## SrZnSi (#194), r2SCAN structure
HSE06 + Boltzmann transport with a constant relaxation time results
remark: the same calculation in r2SCAN missed its lab check on Hall coefficients for a constant mean free path; the mean Hall coefficient's sign depends on the scattering that is assumed; may not be converged; so anisotropic that a polycrystal's value can lie far from the mean
ordinary weak-field Hall coefficient at 295 K (negative if electron-like) (field along a): 115 ×10⁻¹⁰ m³/C
ordinary weak-field Hall coefficient at 295 K (negative if electron-like) (field along c): 207 ×10⁻¹⁰ m³/C
ordinary weak-field Hall coefficient at 295 K (negative if electron-like) (averaged over directions): 146 ×10⁻¹⁰ m³/C

## NbNiB (#63), r2SCAN structure, axes c < a < b
PBEsol + Boltzmann transport with a constant relaxation time results
remark: the same calculation in r2SCAN missed its lab check on Hall coefficients for a constant mean free path; the mean Hall coefficient's sign depends on the scattering that is assumed; so anisotropic that a polycrystal's value can lie far from the mean
ordinary weak-field Hall coefficient at 295 K (negative if electron-like) (field along a): -0.433 ×10⁻¹⁰ m³/C
ordinary weak-field Hall coefficient at 295 K (negative if electron-like) (field along b): -1.26 ×10⁻¹⁰ m³/C
ordinary weak-field Hall coefficient at 295 K (negative if electron-like) (field along c): -1.43 ×10⁻¹⁰ m³/C
ordinary weak-field Hall coefficient at 295 K (negative if electron-like) (averaged over directions): -1.04 ×10⁻¹⁰ m³/C